Task: estimate the PBEsol ΔSCF on r2SCAN+rVV10 geometries result for a surface O atom (bonded to O and 4 La; 2.2 Å below the adsorbate-free surface's top heavy atom) beside reacted F2 (split into 2 × F (on La)) on adsorbate-free hexagonal La<sub>2</sub>O<sub>3</sub>(0001) (coverage 0.83 per nm²) (remark: its lab check passed, but had no case like this; the substrate's O line converged slowly; other products may be lower; a little less sure, as it converged slowly).
Answer: E<sub>B</sub>(O 1s) − E<sub>B</sub>(substrate O 1s) 2.94 eV